Relaxed structures from a DFT study of atomic H adsorbed on Ir(211) precovered with 5.5 H per nm²

They can include metastable forms and reference structures, such as a clean host or a free molecule. Learned potentials proposed many of the starting structures, and made any amorphous part.

A slab (H7Ir72), relaxed in rev-vdW-DF2 with the first 36 atoms held:
79
Lattice="10.5678 0 0 -2.1136 10.3543 0 0 0 22.5" pbc="T T F"
Ir 9.511 0.863 6
Ir 7.397 2.589 6
Ir 5.284 4.314 6
Ir 3.17 6.04 6
Ir 1.057 7.766 6
Ir -1.057 9.492 6
Ir 3.523 0 6.788
Ir 1.409 1.726 6.788
Ir -0.705 3.451 6.788
Ir 7.75 5.177 6.788
Ir 5.636 6.903 6.788
Ir 3.523 8.629 6.788
Ir 5.988 0.863 7.575
Ir 3.875 2.589 7.575
Ir 1.761 4.314 7.575
Ir -0.352 6.04 7.575
Ir 8.102 7.766 7.575
Ir 5.988 9.492 7.575
Ir 0 0 8.363
Ir 8.454 1.726 8.363
Ir 6.341 3.451 8.363
Ir 4.227 5.177 8.363
Ir 2.114 6.903 8.363
Ir 0 8.629 8.363
Ir 2.466 0.863 9.151
Ir 0.352 2.589 9.151
Ir 8.806 4.314 9.151
Ir 6.693 6.04 9.151
Ir 4.579 7.766 9.151
Ir 2.466 9.492 9.151
Ir 7.045 0 9.938
Ir 4.932 1.726 9.938
Ir 2.818 3.451 9.938
Ir 0.705 5.177 9.938
Ir -1.409 6.903 9.938
Ir 7.045 8.629 9.938
Ir 9.493 0.842 10.715
Ir 7.381 2.567 10.715
Ir 5.27 4.294 10.71
Ir 3.154 6.018 10.715
Ir 1.038 7.745 10.715
Ir -1.074 9.473 10.71
Ir 1.392 1.709 11.459
Ir 9.846 3.43 11.461
Ir 7.737 5.157 11.459
Ir 5.619 6.882 11.457
Ir 3.499 8.6 11.467
Ir 1.392 10.334 11.457
Ir 5.999 0.874 12.271
Ir 3.887 2.604 12.27
Ir 1.769 4.326 12.277
Ir -0.342 6.05 12.277
Ir 8.115 7.781 12.27
Ir 5.997 9.504 12.271
Ir 0.011 0.009 13.123
Ir 8.464 1.738 13.126
Ir 6.347 3.464 13.123
Ir 4.246 5.186 13.125
Ir 0.005 8.649 13.125
Ir 2.136 6.931 13.152
Ir 2.448 0.843 13.768
Ir 0.332 2.564 13.768
Ir 8.786 4.29 13.768
Ir 6.677 6.019 13.768
Ir 4.582 7.754 13.771
Ir 2.454 9.492 13.771
Ir 4.879 1.665 14.546
Ir 2.766 3.366 14.547
Ir 9.086 6.834 14.547
Ir 6.996 8.565 14.546
Ir 4.882 10.294 14.549
Ir 0.645 5.104 14.575
H 1.788 6.502 14.813
H 6.243 1.18 15.617
H 4.118 2.887 15.633
H 8.346 8.064 15.633
H 6.248 9.805 15.617
H 1.89 4.444 15.694
H -0.251 6.192 15.694

A slab (H7Ir72), relaxed in rev-vdW-DF2 with the first 36 atoms held:
79
Lattice="10.5678 0 0 -2.1136 10.3543 0 0 0 22.5" pbc="T T F"
Ir 9.511 0.863 6
Ir 7.397 2.589 6
Ir 5.284 4.314 6
Ir 3.17 6.04 6
Ir 1.057 7.766 6
Ir -1.057 9.492 6
Ir 3.523 0 6.788
Ir 1.409 1.726 6.788
Ir -0.705 3.451 6.788
Ir 7.75 5.177 6.788
Ir 5.636 6.903 6.788
Ir 3.523 8.629 6.788
Ir 5.988 0.863 7.575
Ir 3.875 2.589 7.575
Ir 1.761 4.314 7.575
Ir -0.352 6.04 7.575
Ir 8.102 7.766 7.575
Ir 5.988 9.492 7.575
Ir 0 0 8.363
Ir 8.454 1.726 8.363
Ir 6.341 3.451 8.363
Ir 4.227 5.177 8.363
Ir 2.114 6.903 8.363
Ir 0 8.629 8.363
Ir 2.466 0.863 9.151
Ir 0.352 2.589 9.151
Ir 8.806 4.314 9.151
Ir 6.693 6.04 9.151
Ir 4.579 7.766 9.151
Ir 2.466 9.492 9.151
Ir 7.045 0 9.938
Ir 4.932 1.726 9.938
Ir 2.818 3.451 9.938
Ir 0.705 5.177 9.938
Ir -1.409 6.903 9.938
Ir 7.045 8.629 9.938
Ir 9.493 0.841 10.718
Ir 7.38 2.567 10.718
Ir 5.267 4.294 10.713
Ir 3.155 6.021 10.714
Ir 1.041 7.747 10.714
Ir -1.073 9.471 10.713
Ir 1.392 1.705 11.457
Ir 9.853 3.438 11.455
Ir 7.733 5.156 11.457
Ir 5.62 6.887 11.462
Ir 3.509 8.612 11.464
Ir 1.397 10.335 11.462
Ir 6.002 0.868 12.286
Ir 3.886 2.599 12.271
Ir 1.771 4.327 12.27
Ir -0.342 6.052 12.27
Ir 8.111 7.779 12.271
Ir 5.991 9.505 12.286
Ir 0.004 0.013 13.122
Ir 8.467 1.742 13.111
Ir 6.353 3.458 13.122
Ir 4.237 5.186 13.123
Ir 2.124 6.916 13.128
Ir 0.006 8.64 13.123
Ir 2.443 0.843 13.77
Ir 0.336 2.568 13.769
Ir 8.79 4.294 13.769
Ir 6.678 6.013 13.77
Ir 4.571 7.728 13.766
Ir 2.431 9.476 13.766
Ir 4.855 1.68 14.543
Ir 2.761 3.388 14.545
Ir 0.648 5.107 14.546
Ir 9.108 6.834 14.545
Ir 7.016 8.543 14.543
Ir 4.876 10.286 14.609
H 6.341 1.292 15.534
H 6.338 9.922 15.535
H 4.127 2.913 15.626
H 2.008 4.623 15.617
H -0.098 6.343 15.617
H 8.37 8.076 15.626
H 4.373 9.671 15.997

A slab (H7Ir72), relaxed in rev-vdW-DF2 with the first 36 atoms held:
79
Lattice="10.5678 0 0 -2.1136 10.3543 0 0 0 22.5" pbc="T T F"
Ir 9.511 0.863 6
Ir 7.397 2.589 6
Ir 5.284 4.314 6
Ir 3.17 6.04 6
Ir 1.057 7.766 6
Ir -1.057 9.492 6
Ir 3.523 0 6.788
Ir 1.409 1.726 6.788
Ir -0.705 3.451 6.788
Ir 7.75 5.177 6.788
Ir 5.636 6.903 6.788
Ir 3.523 8.629 6.788
Ir 5.988 0.863 7.575
Ir 3.875 2.589 7.575
Ir 1.761 4.314 7.575
Ir -0.352 6.04 7.575
Ir 8.102 7.766 7.575
Ir 5.988 9.492 7.575
Ir 0 0 8.363
Ir 8.454 1.726 8.363
Ir 6.341 3.451 8.363
Ir 4.227 5.177 8.363
Ir 2.114 6.903 8.363
Ir 0 8.629 8.363
Ir 2.466 0.863 9.151
Ir 0.352 2.589 9.151
Ir 8.806 4.314 9.151
Ir 6.693 6.04 9.151
Ir 4.579 7.766 9.151
Ir 2.466 9.492 9.151
Ir 7.045 0 9.938
Ir 4.932 1.726 9.938
Ir 2.818 3.451 9.938
Ir 0.705 5.177 9.938
Ir -1.409 6.903 9.938
Ir 7.045 8.629 9.938
Ir 9.494 0.845 10.717
Ir 7.383 2.568 10.717
Ir 5.267 4.294 10.713
Ir 3.155 6.021 10.714
Ir 1.041 7.747 10.714
Ir -1.073 9.471 10.713
Ir 1.391 1.706 11.457
Ir 9.849 3.434 11.454
Ir 7.734 5.156 11.457
Ir 5.616 6.886 11.461
Ir 3.505 8.607 11.469
Ir 1.397 10.331 11.461
Ir 5.997 0.873 12.27
Ir 3.884 2.6 12.27
Ir 1.769 4.325 12.27
Ir -0.344 6.05 12.27
Ir 8.111 7.777 12.27
Ir 5.996 9.502 12.27
Ir 0.011 0.012 13.125
Ir 8.46 1.733 13.146
Ir 6.349 3.465 13.125
Ir 4.236 5.186 13.122
Ir 2.114 6.904 13.112
Ir 0.006 8.64 13.122
Ir 2.452 0.846 13.77
Ir 0.333 2.564 13.767
Ir 8.786 4.291 13.767
Ir 6.679 6.023 13.77
Ir 4.576 7.712 13.791
Ir 2.413 9.477 13.791
Ir 4.876 1.684 14.547
Ir 2.759 3.387 14.544
Ir 0.644 5.104 14.547
Ir 9.107 6.833 14.544
Ir 7.015 8.567 14.547
Ir 4.909 10.328 14.555
H 3.733 8.888 15.032
H 6.283 1.239 15.594
H 4.132 2.92 15.617
H 2.006 4.619 15.62
H -0.103 6.341 15.62
H 8.375 8.085 15.617
H 6.297 9.855 15.594

A slab (H7Ir72), relaxed in rev-vdW-DF2 with the first 36 atoms held:
79
Lattice="10.5678 0 0 -2.1136 10.3543 0 0 0 22.5" pbc="T T F"
Ir 9.511 0.863 6
Ir 7.397 2.589 6
Ir 5.284 4.314 6
Ir 3.17 6.04 6
Ir 1.057 7.766 6
Ir -1.057 9.492 6
Ir 3.523 0 6.788
Ir 1.409 1.726 6.788
Ir -0.705 3.451 6.788
Ir 7.75 5.177 6.788
Ir 5.636 6.903 6.788
Ir 3.523 8.629 6.788
Ir 5.988 0.863 7.575
Ir 3.875 2.589 7.575
Ir 1.761 4.314 7.575
Ir -0.352 6.04 7.575
Ir 8.102 7.766 7.575
Ir 5.988 9.492 7.575
Ir 0 0 8.363
Ir 8.454 1.726 8.363
Ir 6.341 3.451 8.363
Ir 4.227 5.177 8.363
Ir 2.114 6.903 8.363
Ir 0 8.629 8.363
Ir 2.466 0.863 9.151
Ir 0.352 2.589 9.151
Ir 8.806 4.314 9.151
Ir 6.693 6.04 9.151
Ir 4.579 7.766 9.151
Ir 2.466 9.492 9.151
Ir 7.045 0 9.938
Ir 4.932 1.726 9.938
Ir 2.818 3.451 9.938
Ir 0.705 5.177 9.938
Ir -1.409 6.903 9.938
Ir 7.045 8.629 9.938
Ir 9.495 0.843 10.713
Ir 7.382 2.569 10.714
Ir 5.268 4.295 10.714
Ir 3.154 6.02 10.713
Ir 1.04 7.747 10.717
Ir -1.071 9.471 10.717
Ir 1.393 1.704 11.457
Ir 9.843 3.435 11.462
Ir 7.732 5.156 11.469
Ir 5.624 6.88 11.462
Ir 3.505 8.609 11.457
Ir 1.395 10.337 11.455
Ir 5.996 0.873 12.27
Ir 3.883 2.598 12.27
Ir 1.77 4.325 12.27
Ir -0.344 6.051 12.27
Ir 8.111 7.776 12.27
Ir 5.997 9.503 12.27
Ir 0.009 0.014 13.125
Ir 8.464 1.734 13.122
Ir 6.342 3.453 13.112
Ir 4.233 5.188 13.122
Ir 2.125 6.914 13.125
Ir 0.006 8.636 13.146
Ir 2.446 0.839 13.767
Ir 0.338 2.572 13.771
Ir 8.803 4.26 13.791
Ir 6.64 6.026 13.791
Ir 4.566 7.748 13.771
Ir 2.446 9.467 13.767
Ir 4.872 1.652 14.548
Ir 2.766 3.381 14.544
Ir 0.675 5.115 14.547
Ir 6.99 8.587 14.547
Ir 4.873 10.29 14.544
Ir 9.136 6.876 14.555
H 7.961 5.436 15.032
H 6.233 1.168 15.621
H 4.125 2.889 15.621
H 2.034 4.633 15.618
H -0.043 6.403 15.594
H 8.396 8.142 15.594
H 6.246 9.823 15.618

A slab (H7Ir72), relaxed in rev-vdW-DF2 with the first 36 atoms held:
79
Lattice="10.5678 0 0 -2.1136 10.3543 0 0 0 22.5" pbc="T T F"
Ir 9.511 0.863 6
Ir 7.397 2.589 6
Ir 5.284 4.314 6
Ir 3.17 6.04 6
Ir 1.057 7.766 6
Ir -1.057 9.492 6
Ir 3.523 0 6.788
Ir 1.409 1.726 6.788
Ir -0.705 3.451 6.788
Ir 7.75 5.177 6.788
Ir 5.636 6.903 6.788
Ir 3.523 8.629 6.788
Ir 5.988 0.863 7.575
Ir 3.875 2.589 7.575
Ir 1.761 4.314 7.575
Ir -0.352 6.04 7.575
Ir 8.102 7.766 7.575
Ir 5.988 9.492 7.575
Ir 0 0 8.363
Ir 8.454 1.726 8.363
Ir 6.341 3.451 8.363
Ir 4.227 5.177 8.363
Ir 2.114 6.903 8.363
Ir 0 8.629 8.363
Ir 2.466 0.863 9.151
Ir 0.352 2.589 9.151
Ir 8.806 4.314 9.151
Ir 6.693 6.04 9.151
Ir 4.579 7.766 9.151
Ir 2.466 9.492 9.151
Ir 7.045 0 9.938
Ir 4.932 1.726 9.938
Ir 2.818 3.451 9.938
Ir 0.705 5.177 9.938
Ir -1.409 6.903 9.938
Ir 7.045 8.629 9.938
Ir 9.492 0.846 10.719
Ir 7.384 2.572 10.716
Ir 5.271 4.293 10.719
Ir 3.154 6.02 10.715
Ir 1.048 7.756 10.709
Ir -1.073 9.471 10.715
Ir 1.388 1.708 11.461
Ir 9.841 3.434 11.47
Ir 7.738 5.152 11.47
Ir 5.623 6.878 11.461
Ir 3.506 8.607 11.459
Ir 1.391 10.333 11.459
Ir 5.997 0.873 12.27
Ir 3.883 2.599 12.27
Ir 1.765 4.327 12.269
Ir -0.349 6.044 12.263
Ir 8.114 7.773 12.269
Ir 5.997 9.502 12.27
Ir 0.012 0.009 13.129
Ir 8.464 1.724 13.111
Ir 6.337 3.46 13.111
Ir 4.234 5.191 13.128
Ir 2.113 6.91 13.129
Ir 0.006 8.63 13.129
Ir 2.448 0.84 13.768
Ir 0.345 2.566 13.772
Ir 8.782 4.284 13.846
Ir 6.672 6.029 13.772
Ir 4.56 7.744 13.768
Ir 2.445 9.467 13.768
Ir 4.875 1.654 14.546
Ir 2.766 3.381 14.545
Ir 0.665 5.115 14.55
Ir 6.987 8.563 14.545
Ir 4.873 10.285 14.546
Ir 9.106 6.852 14.55
H 8.428 3.849 15.346
H 6.231 1.16 15.623
H 4.126 2.891 15.619
H 2.035 4.64 15.611
H -0.079 6.375 15.604
H 8.365 8.099 15.611
H 6.234 9.799 15.619
